DFT results

[r²SCAN] monoclinic VSc₂N₃ (C2/m): shear modulus = 170 GPa, Young's modulus = 407 GPa
[r²SCAN] rhombohedral IrNi₃O₆ (R3): shear modulus = 86 GPa, Young's modulus = 225 GPa